Relaxed structures from a DFT study of the gas-phase oxidative addition NbCp(CO)3 + CH4 → NbH(CH3)Cp(CO)3

They can include metastable forms and fragments. Learned potentials proposed many of the starting structures.

A free molecule (9 C, 9 H, 1 Nb and 3 O atoms, singlet), relaxed in ωB97X-D3(BJ):
22
pbc="F F F"
Nb 0.48 -0.142 -0.021
C -0.652 -2.143 0.378
H 0.003 -3.021 0.463
H -1.231 -2.075 1.314
H -1.372 -2.348 -0.432
C -1.249 1.011 -1.209
H -1.611 0.664 -2.177
C -0.156 1.907 -0.992
H 0.442 2.385 -1.765
C -0.038 2.112 0.417
H 0.667 2.776 0.914
C -1.058 1.34 1.055
H -1.249 1.291 2.127
C -1.806 0.676 0.05
H -2.638 -0.006 0.22
C 1.016 -0.634 1.973
O 1.292 -0.961 3.027
C 2.416 0.587 -0.299
O 3.483 0.978 -0.45
C 0.682 -1.206 -1.847
O 0.783 -1.833 -2.791
H 1.796 -1.356 0.046

An intermediate (9 C, 9 H, 1 Nb and 3 O atoms, singlet), relaxed in ωB97X-D3(BJ):
22
pbc="F F F"
Nb 0.288 -0.021 -0.355
C -0.082 1.427 1.55
H 0.559 1.42 2.431
C 0.116 2.199 0.367
H 0.929 2.902 0.193
C -0.979 1.943 -0.515
H -1.148 2.415 -1.481
C -1.851 1.014 0.126
H -2.793 0.635 -0.27
C -1.296 0.709 1.395
H -1.731 0.031 2.131
C -0.396 -1.067 -2.022
O -0.801 -1.57 -2.972
C 1.387 0.655 -1.935
O 2.001 1.057 -2.825
C 2.277 -0.42 0.114
O 3.389 -0.554 0.374
C 0.02 -2.543 0.743
H -0.56 -1.748 1.233
H -0.678 -3.302 0.37
H 0.715 -2.968 1.477
H 0.634 -2.214 -0.129
